The reaction O-H* + MoO2Br2 → O-MoO2Br* + HBr at a full inhibitor layer of acetic acid (bound by AcOH + OH* → C2H3O2* + H2O; 3.4 per nm²) on a-SiO<sub>2</sub> with a surface OH coverage of 4.1 per nm² (1.45 nm² cell, gas at 10 Pa) was studied in transition-state theory on ωB97M-V//r²SCAN+rVV10 (remark: not checked against measurements; one patch of a glass that a learned potential made; the slab has a lower form; with estimated vibrations), where its Arrhenius activation energy at 400 °C, relative to the adsorbed state equals 1.60 eV, its lg(k/s⁻¹) for the reaction starting from the adsorbed state, 400 °C equals 1.2, its log k<sub>b</sub> (base 10, backward reaction, s⁻¹) at 400 °C equals 4.5 and its log10 of the fraction of impinging molecules that react at 400 °C equals -9.6.
The reaction [C2H3O2]* + Ru(PhEt)(Et-chd) → [C2H3O2]Ru(PhEt)* + Et-chd (Ru(PhEt)(Et-chd) = (1-ethyl-1,4-cyclohexadiene)(ethylbenzene)ruthenium) at a full inhibitor layer of acetic acid (bound by AcOH + NH2* → C2H3O2* + NH3; 4.3 per nm²) on amorphous Si<sub>3</sub>N<sub>4</sub> with surface densities of 4.3 NH<sub>2</sub> and 4.3 NH per nm² (1.16 nm² cell, gas at 10 Pa) was studied in transition-state theory on optB88-vdW//r²SCAN+rVV10 (remark: not checked against measurements; crowded by its periodic images; from a constrained structure, not a true saddle; its edge-sharing tetrahedra may be unusually reactive; one patch of a glass that a learned potential made; the products lie above the transition state; the slab has a lower form; with estimated vibrations), where its Arrhenius activation energy at 250 °C, relative to the adsorbed state equals 2.50 eV and its lg(k/s⁻¹) for the reaction starting from the adsorbed state, 250 °C equals -8.5.